Simulation summary

Compound & System & Theory & Remark & Transition-state energy (relative to the separated reactants) [eV] & Reverse barrier [eV] \\
\hline
α-cristobalite SiO2(101) with 4.9 single silanols per nm² & etch step (*O)3SnF + HF(g) → (*O)2SnF2···*OH (HF adding across the Sn-O back bond; Sn in place of the reacting Si atom), 1.63 nm² cell & r2SCAN+rVV10 & this method missed its lab check on barriers & -0.40 & 0.51 \\